Crystal; Space group; Case; Functional; Remark; Result
on-surface decomposition of Mo(N(CH3)2)4* to Mo(N(CH3)2)3* and N(CH3)2* on Mo(110) with an Al coverage of 14.3 per nm²; -; 1.75 nm² cell; r2SCAN+rVV10//rev-vdW-DF2; "the same calculation in rev-vdW-DF2 missed its lab check on clean surfaces' barriers; the path may rise further; only an estimate, as no saddle converged"; "activation barrier from the adsorbed reactant 0.56 eV; energy of the transition state relative to the gas-phase reactant -0.54 eV"
reactant complex of the gas-phase reaction Zr(N(CH3)2)4 + C6H5OH → Zr(OC6H5)(N(CH3)2)3 + HN(CH3)2; -; "singlet; second reactant: a molecular model of a phenolic hydroxyl; surface modeled: an oxidised carbon mask, or a resist"; PBE0-D3(BJ)//ωB97X-D3(BJ); not checked against measurements; enthalpy at 298 K relative to the separated reactants -46.2 kJ/mol
InGaZnO4; -; recoiling O atom, layered, Ga/Zn-ordered structure, axes b < a < c, bonded to 2 Ga and 2 Zn, 182-atom cell at 0 K, kicked along [0.73 1 0.09], 38° from pointing at a bonded neighbour, on a line that passes 0.5 Å from the O atom 3.2 Å ahead, one trajectory after a recoil of 15.7 eV; r2SCAN molecular dynamics; "may be off, as a trajectory didn't conserve energy well; may depend on the k-points and the cell's size"; "potential energy over the perfect crystal's (at 313.27 fs) 9.18 eV; potential energy over the perfect crystal's (at 470.76 fs) 8.29 eV"
O_i near the interfaces of Hf0.5Zr0.5O2 with a SiO2 interlayer on Si(001); -; 0.7 Å into the amorphous SiO2 from interface 2, the first interface of SiO2 with Hf0.5Zr0.5O2, bonded to 1 Hf + 2 Zr at charge 0, bonded to 1 Hf + 2 Si at charge -2; HSE; "one site in one model; a metastable level; the defect moves or rebonds away from this site; its depth differs with its charge; this method missed its lab check"; "transition level above valence band of Si (0/-1) 0.24 eV; transition level below conduction band of Si (0/-1) 0.89 eV; transition level above valence band of amorphous SiO2 (0/-1) 3.71 eV; transition level below conduction band of amorphous SiO2 (0/-1) 3.76 eV; transition level above valence band of amorphous Hf0.5Zr0.5O2 (0/-1) 3.36 eV; transition level below conduction band of amorphous Hf0.5Zr0.5O2 (0/-1) 1.95 eV"
corundum (Al2O3); -; C_Al-Ga_Al pair, in its lowest form at each charge; HSE; not checked against measurements; "transition level above valence band (+2/+1) 0.65 eV; pressure coefficient of the transition level's height above the valence band (+2/+1) -9 meV/GPa; pressure coefficient of the transition level's depth below the conduction band (+2/+1) 60 meV/GPa"
a-In-Ga-O (cation ratio In:Ga = 1:1); -; "O atom (bonded to 3 In and 1 Ga; to 2 In and 1 Ga without the defect; 2.39 Å from the defect) at interstitial H (charge -1; as H on metal; nearest metals Ga at 1.8 Å, In at 2.1 Å, In at 2.3 Å, In at 3.0 Å and Ga at 3.3 Å)"; r²SCAN; "not checked against measurements; a learned potential made the glass; usually not the lowest form at this charge; without the cell's charged background, about 0.2 eV higher per unit of positive charge; with the core hole its sign may differ"; "initial-state O 1s binding-energy shift (relative to its element's mean in the defect-free film) -0.24 eV; initial-state O 1s binding-energy shift (relative to the same atom without the defect) -0.31 eV"
amorphous In-Ga-Zn-O (In:Ga:Zn = 2:1:1); -; "O atom (bonded to 3 In and 1 Ga; 3.56 Å from the defect) at an O vacancy with one H 2.6 Å away (charge -1; as H on metal; the missing O was bonded to 3 In; the metals nearest to the vacant site are In at 1.7 Å, In at 1.8 Å, In at 2.3 Å, In at 3.1 Å and Ga at 3.4 Å)"; LAK on r2SCAN geometries; "such values missed their lab check; a learned potential made the glass; it may ionize in a larger cell; metals trap two of the electrons, and in HSE06 such forms are almost never as stable as charge +1"; quadrupole coupling C_Q of ¹⁷O 1.92 MHz
B-Ta2O5; #15; Fe_Ta; HSE; "less sure for a partly filled d or f shell; the host's gap is unsure; this method missed its lab check"; "transition level above valence band (+1/-1) 0.88 eV; transition level below conduction band (+1/-1) 3.87 eV; transition level above valence band (-1/-2) 1.14 eV; transition level below conduction band (-1/-2) 3.61 eV; transition level above valence band (-2/-3) 3.78 eV; transition level below conduction band (-2/-3) 0.97 eV"
P substituting for Sc at the coincidence interface of Al3Sc(111) with Si-terminated 3C-SiC(111); -; one solute atom per 1.16 nm², matched at 4:13 surface cells, rotated by 13.9°, SiC strained by 4.1% and 4.1%; RPBE; "the same calculation in r2SCAN missed its lab check; an idealized interface, with no sites tried inside the SiC; the conductor would break within itself first; includes a transfer of charge that parted faces wouldn't have"; Rice-Wang change in the work of separation per solute atom (negative if embrittling) (solute on the SiC fracture surface) -0.28 eV
clean (101) face of TiO2 in the anatase structure; -; "F atom (bonded to C, and to Ti of the surface; one of 2 alike) of intact adsorbed hexafluorobutadiene, coverage 0.86 per nm²"; HSE06 ΔSCF on r2SCAN+rVV10 geometries; "not checked against measurements; at best metastable, as a reacted form is lower"; core-level F 1s binding-energy shift (relative to F bonded to C in gaseous C4F6, F-C 1.35 Å) -0.37 eV
Si-I; -; Bi_Si-S_Si pair, net spin 0 μB at charge +1 and 1 μB at charge 0; DD-r2SCAN; "it has rearranged away from the named sites; from an extrapolated curve; such barriers missed their lab check, and real ones can be far lower"; classical capture barrier from the configuration-coordinate curves (electron capture at charge +1) 0.15 eV
Ni adatom on the S side of free-standing monolayer Janus 2H-MoSSe; -; -; HSE; such values missed their lab check; "transition level above valence band (+1/0) 1.04 eV; transition level below conduction band (+1/0) 1.06 eV; transition level relative to the vacuum level (+1/0) -5.03 eV"
cubic BP; -; Ar_i; HSE; "the carriers may be the host's own; a lower state may be missing; this method missed its lab check"; "highest stable charge 1 e; lowest stable charge 0.00 e"
RhAl; Pm-3m; randomly placed F atoms on Rh sites, 6.1 per 100 lattice sites, or 12% of the Rh sites; GGA-PBEsol; many defects may have changed form on relaxing; "density 7.52 g/cm³; volume change from the perfect crystal with as many sites (uncertain by 0.5 points or more) 0.7 %"
N:ZrO2 (antipolar Pbca, N on 3.12% of anion sites, compensating V_O on 1.56% of O sites); -; clamped to the polar phase's (111) plane at -2% biaxial strain, in its own lowest orientation, Zr32O61N2 cell; r²SCAN; not checked against measurements; "shortest edge of the pseudocubic cell 5.029 Å; middle edge of the pseudocubic cell 5.079 Å; longest edge of the pseudocubic cell 5.231 Å"
pristine (100) face of TiN; -; ordered monolayer of the alkyne C20H38 (R-C≡CH → RCC* + ½ H2, R = octadecyl), 3.2 molecules per nm², 2 per cell; rev-vdW-DF2; this kind of calculation missed its lab check; monolayer thickness (from the uncoated surface's top atom to the molecules', not counting H) 15.1 Å